First-principles data

BiSbSeS2 (R3m, #160) by PBE+D3(BJ) -> CBM effective mass 0.24 mₑ
Cs2PdPt2Se4 (110) surface (Fmmm, #69), thickness t = 11.4 Å by DFT-PBEsol -> surface formation energy 0.81 J/m²